At the PBE level, GaTa [Cmmm] (+3% uniaxial strain parallel to [010]) shows an a of 3.510 Å, a cell parameter along the b axis of 4.554 Å, a c-axis lattice parameter of 4.247 Å, a ρ_calc of 12.26 g cm⁻³, an average distance from each atom to its closest neighbor of 2.755 Å and a smallest first-neighbour distance of gallium of 2.755 Å.

According to PBEsol, ZrTa3Si4 [Pmm2] (at 1.5 GPa) has an a of 3.375 Å, a cell parameter along the b axis of 7.892 Å, a c-axis lattice parameter of 4.806 Å, a ρ_calc of 9.684 g cm⁻³, an average distance from each atom to its closest neighbor of 2.638 Å and a smallest first-neighbour distance of tantalum of 2.618 Å.

At the rev-vdW-DF2 level, WMo3Te8 [Imm2] (+2% (010) biaxial strain) shows an a of 3.606 Å, a cell parameter along the b axis of 27.84 Å, a c-axis lattice parameter of 6.245 Å, a ρ_calc of 7.906 g cm⁻³, an average distance from each atom to its closest neighbor of 2.746 Å and a smallest first-neighbour distance of molybdenum of 2.745 Å.

According to r2SCAN, Li4NiHg2Sn [R3m] has an a of 4.485 Å, a c-axis lattice parameter of 22.61 Å, a ρ_calc of 7.670 g cm⁻³, an average distance from each atom to its closest neighbor of 2.641 Å, a smallest first-neighbour distance of lithium of 2.516 Å and a first-shell Li bond distance (max.) of 3.370 Å.

According to PBEsol, Cu4MgSi [P-6m2] (under 10 GPa pressure) has an a of 4.059 Å, a c-axis lattice parameter of 4.940 Å, a ρ_calc of 7.223 g cm⁻³, an average distance from each atom to its closest neighbor of 2.373 Å and an average distance from the Si site to its 11 nearest neighbors of 2.528 Å.

According to r2SCAN, HfTiVN3 [P3m1] has an a of 3.067 Å, a c-axis lattice parameter of 7.334 Å, a ρ_calc of 8.876 g cm⁻³, an average distance from each atom to its closest neighbor of 2.134 Å, a smallest first-neighbour distance of vanadium of 2.102 Å and a first-shell V bond distance (max.) of 2.139 Å.

At the PBEsol level, Co2Au [P63/mmc] (at 6 GPa) shows an a of 4.172 Å, a c-axis lattice parameter of 5.021 Å, a ρ_calc of 13.81 g cm⁻³ and an average distance from each atom to its closest neighbor of 2.443 Å.

According to PBEsol, ScInN2 [R-3m] (+1% (0001) biaxial strain) has an a of 3.284 Å, a c-axis lattice parameter of 15.48 Å, a ρ_calc of 6.469 g cm⁻³, an average distance from each atom to its closest neighbor of 2.275 Å, a smallest first-neighbour distance of nitrogen of 2.256 Å and a first-shell N bond distance (max.) of 2.332 Å.

According to PBEsol, La2MnAlO6 [P4/mmm] (under 5 GPa pressure) has an a of 3.788 Å, a c-axis lattice parameter of 7.520 Å, a ρ_calc of 7.012 g cm⁻³, an average distance from each atom to its closest neighbor of 2.034 Å, a smallest first-neighbour distance of aluminum of 1.845 Å and a first-shell Al bond distance (max.) of 1.894 Å.

According to PBE, Li2TaNbO6 [R3] (under 5 GPa pressure) has an a of 5.186 Å, a c-axis lattice parameter of 14.00 Å, a ρ_calc of 5.862 g cm⁻³, an average distance from each atom to its closest neighbor of 1.939 Å, a smallest first-neighbour distance of niobium of 1.894 Å and a first-shell Nb bond distance (max.) of 2.123 Å.

At the PBEsol level, TiNbN2 [P4/mmm] (-1.6% (001) biaxial strain) shows an a of 2.999 Å, a c-axis lattice parameter of 4.318 Å, a ρ_calc of 7.218 g cm⁻³, an average distance from each atom to its closest neighbor of 2.120 Å, a smallest first-neighbour distance of nitrogen of 2.120 Å and a first-shell N bond distance (max.) of 2.159 Å.

According to PBEsol, Co3NiSi8 [R-3m] has an a of 3.762 Å, a c-axis lattice parameter of 36.93 Å, a ρ_calc of 5.065 g cm⁻³ and an average distance from each atom to its closest neighbor of 2.283 Å.